Calculated properties

| Formula | Space group | Functional | Bulk modulus K [GPa] |
|---|---|---|---|
| orthorhombic Cd1 Na1 Rb1 Te2 | Cccm | SevenNet-0 (machine-learned potential) | 11 |